At the HSE level, a F-for-As substitution (F_As) in gallium(III) arsenide (charge +1, spin 1/2, about Cs symmetry, nucleus: As with 4 Ga at 2.44 to 2.46 Å, 2.45 Å from the atom with the most spin, mean of 2 alike) (remark: this charge is never the stable one; the isotropic part lacks core polarization; in a test radical the isotropic part was over 25% off the all-electron value) shows a ⁷⁵As A-tensor principal value closest to zero of 55.0 MHz, an arsenic-75 hyperfine tensor eigenvalue with the middle absolute value of 59.3 MHz and an arsenic-75 hyperfine tensor eigenvalue with the largest absolute value of 110 MHz.